DFT results

Within DD-r2SCANH with spin-orbit coupling, ThNI in P4/nmm is found to have a calculated band gap of 4.0 eV.
KHgF₃ in Pnma was studied in r2SCAN meta-GGA, where its net magnetic moment equals 0.0 μB/atom.